DFT results

| Crystal | Symmetry | Method | Remark | E_f [eV per atom] |
|---|---|---|---|---|
| VHg2 | I4/mmm | WC | doubtful: it includes the strain energy of another functional's geometry | 0.13 |
| Cd3SSe2 | P3m1 | DFT (PBEsol) | - | -0.59 |
| WGeSi | C2/m | DFT (LDA) | doubtful: it includes the strain energy of another functional's geometry | -0.20 |
| Ba2AgCuSb2 | P-6m2 | DFT (r2SCAN) | - | -0.87 |